DFT results

| Crystal | Space group | Method | Remark | ΔE_f [eV per atom] |
|---|---|---|---|---|
| Bi2ZrO5 | Cmc21 | PBEsol | - | -1.99 |
| ZrNb2N3 | P4/nmm | HSE06 | - | -1.31 |
| Sc2TaTi3Fe6 | No. 107 | PBEsol | - | -0.35 |
| LiNaSO4 | I-4 | PBEsol | - | -1.93 |
| Cd2Hg2SeS2Te | Pm | r2SCAN | - | -0.47 |
| YCuAl2 | No. 63 | SevenNet-l3i5 (machine-learned potential) | doubtful: it relaxed to a cell whose proportions differ from the given one's by over 8% | -0.50 |
| C40 TaGe2 | P6422 | PBEsol | - | -0.32 |
| BaLaI5 | No. 15 | PET-OMat-S (machine-learned potential) | - | -1.76 |
| Bi2ScO4F | No. 12 | RPA@r2SCAN | - | -2.26 |
| Ca2MgO3 | No. 164 | PBEsol | - | -2.89 |
| Cs6AgAu3I2 | I4mm | SCAN | doubtful: it includes the strain energy of another functional's geometry | -0.81 |
| KSrRhF6 | No. 149 | r2SCAN-L | - | -2.75 |
| Zn2Ga2O5 | No. 160 | PBEsol | - | -1.72 |
| ZrSbSe | No. 71 | PBEsol | - | -0.98 |
| InGaS3 | No. 36 | r2SCAN+D3(BJ) | - | -0.88 |
| Cu2CdGeTeSSe2 | No. 8 | LAK | doubtful: it includes the strain energy of another functional's geometry | -0.42 |
| Mo2O2I7Br | No. 1 | LDA | doubtful: it includes the strain energy of another functional's geometry | -1.01 |
| BiP5 | No. 8 | r2SCAN+D3(BJ) | - | 0.11 |
| Yb6LuScO2 | Fm-3m | rMS-RPBEl | - | -0.97 |
| Rb2NaAlF6 | No. 164 | PBEsol | - | -3.13 |
| BaCa2As2 | No. 164 | HSE06 | - | -1.34 |
| Sr2Ir2InSi | No. 99 | r2SCAN | - | -0.61 |
| VZrTa2Ge2 | I4mm | PBEsol | - | -0.39 |
| TaAlW6 | No. 123 | PBEsol | - | 0.05 |